Calculated properties

ErPdSn (P-62m, #189)
functional: r2SCAN meta-GGA
Bader partial charge averaged over Er sites: 1.61 e
Bader partial charge averaged over Pd sites: -1.33 e
Bader partial charge averaged over Sn sites: -0.28 e

Ba2CrTaS6 (R-3m, #166)
functional: r2SCAN meta-GGA
Bader partial charge averaged over Ba sites: 1.56 e
Bader partial charge averaged over Cr sites: 1.40 e
Bader partial charge averaged over Ta sites: 2.22 e
Bader partial charge averaged over S sites: -1.12 e

MgTi4Ni5 (P4/mmm, #123)
functional: r2SCAN meta-GGA
Bader partial charge averaged over Mg sites: 1.54 e
Bader partial charge averaged over Ti sites: 1.35 e
Bader partial charge averaged over Ni sites: -1.39 e

Ti2Cu4GaAl (P4/mmm, #123)
functional: r2SCAN meta-GGA
Bader partial charge averaged over Ti sites: 1.35 e
Bader partial charge averaged over Cu sites: -0.97 e
Bader partial charge averaged over Ga sites: -0.12 e
Bader partial charge averaged over Al sites: 1.32 e

Sr3Fe2VO9 (P-3m1, #164)
functional: r2SCAN+U
Bader partial charge averaged over Sr sites: 1.64 e
Bader partial charge averaged over Fe sites: 1.94 e
Bader partial charge averaged over V sites: 2.38 e
Bader partial charge averaged over O sites: -1.24 e

K3Ac2NpS6 (C2/m, #12)
functional: r2SCAN+rVV10
Bader partial charge averaged over K sites: 0.81 e
Bader partial charge averaged over Ac sites: 2.05 e
Bader partial charge averaged over Np sites: 1.91 e
Bader partial charge averaged over S sites: -1.40 e

W5Mo (C2/m, #12)
functional: r2SCAN meta-GGA
Bader partial charge averaged over W sites: -0.03 e
Bader partial charge averaged over Mo sites: 0.13 e

ScCo2NiC (P4/mmm, #123)
functional: r2SCAN meta-GGA
Bader partial charge averaged over Sc sites: 1.57 e
Bader partial charge averaged over Co sites: -0.03 e
Bader partial charge averaged over Ni sites: -0.19 e
Bader partial charge averaged over C sites: -1.31 e